Simulation summary

Crystal & Space group & Functional & Result \\
\hline
RbGa(SeO$_4$)$_2$ & P321, no. 150 & r2SCAN & theoretical density 3.89 g/cm³; E$_{compound}$ − E$_{competing}$ phases 60 meV/atom; cohesive energy (E$_{coh}$) 3.79 eV atom⁻¹ \\
CdZn(SeCN)4 & P21 & r2SCAN & ΔE$_f$ 0.16 eV atom⁻¹ \\